First-principles data

Rb3WO3F3 (space group R3), +4.5% shear strain between [1-100] and [11-20] by HISS → calculated band gap 6.92 eV
intermetallic MnAu2Ga (space group Fm-3m), cell parameters taken from MnCu2Ga by LDA → calculated band gap 0.00 eV